According to DFT-PBEsol, IrRuRh4Ni2Al8 (Imm2) has an E_form of -0.90 eV/atom.

At the r2SCAN+D3(BJ) level, Ga3Al3B2P8 (R3m) shows an E_form of -0.40 eV/atom.

At the DFT-PBEsol level, Sn6Ge2Te5Se3 (Immm) shows an E_form of -0.26 eV/atom.

According to hybrid DFT (HSE06), Mg2Cd3S5 (R-3m) (remark: doubtful: it includes the strain energy of another functional's geometry) has an E_form of -1.01 eV/atom.

At the DFT (r2SCAN) level, HfZrGe2 (Pmc21) shows an E_form of -0.78 eV/atom.

At the r2SCAN+rVV10+SOC level, V3Rh2Pt (P4/mmm) shows an E_form of -0.47 eV/atom.

According to SCAN, In5P3S3 (Pmm2) (remark: doubtful: it includes the strain energy of another functional's geometry) has an E_form of -0.51 eV/atom.

According to DFT (r2SCAN), GdCu2Ge2 (I4/mmm) (remark: doubtful: it includes the strain energy of another functional's geometry) has an E_form of -0.54 eV/atom.

According to DFT (LDA), Rb2KNaPb4Sb4 (Cm) (remark: doubtful: it includes the strain energy of another functional's geometry) has an E_form of -0.30 eV/atom.

At the hybrid DFT (HSE06) level, Y3Pt2Ni (P4/mmm) shows an E_form of -1.01 eV/atom.

At the DFT-PBEsol level, Sc4AuGa3 (P4/mmm) shows an E_form of -0.69 eV/atom.

According to hybrid DFT (HSE06), Zr3N2 (R-3c) (remark: doubtful: it includes the strain energy of another functional's geometry) has an E_form of -1.56 eV/atom.

According to PET-OMAD-S (machine-learned potential), NbSn2Se2S4 (C2/m) (remark: doubtful: it includes the strain energy of another functional's geometry) has an E_form of -0.54 eV/atom.

According to r2SCAN+D4, AgSCO3F3 (R-3) (remark: doubtful: it includes the strain energy of another functional's geometry) has an E_form of -1.36 eV/atom.

At the MACE-MPA-0 (machine-learned potential) level, Ge2SbTeSe2 (Pm) (remark: doubtful: it includes the strain energy of another functional's geometry) shows an E_form of -0.09 eV/atom.

At the OFR2 level, HfTi3Pt18In2 (I4mm) (remark: doubtful: it includes the strain energy of another functional's geometry) shows an E_form of -0.80 eV/atom.

According to DFT-PBEsol, Bi3SbSi6S18 (P3) has an E_form of -0.44 eV/atom.

At the hybrid DFT (HSE06) level, NiI3 (P321) (remark: doubtful: it includes the strain energy of another functional's geometry) shows an E_form of -0.18 eV/atom.

At the DFT (r2SCAN) level, TiCoSi4 (R-3m) shows an E_form of -0.38 eV/atom.

At the hybrid DFT (HSE06) level, InTiF5 (Imm2) (remark: doubtful: it includes the strain energy of another functional's geometry) shows an E_form of -3.06 eV/atom.

According to PET-OMAD-S (machine-learned potential), Sc5AsSe4 (Immm) has an E_form of -1.67 eV/atom.

At the DFT-PBEsol level, CoPtIr2Ge2Si6 (Pm) shows an E_form of -0.46 eV/atom.

According to hybrid DFT (HSE06), RuRh5Al6 (Immm) (remark: doubtful: it includes the strain energy of another functional's geometry) has an E_form of -1.33 eV/atom.

At the DFT (LDA) level, IrCu2Al4 (Cmmm) (remark: doubtful: it includes the strain energy of another functional's geometry) shows an E_form of -0.50 eV/atom.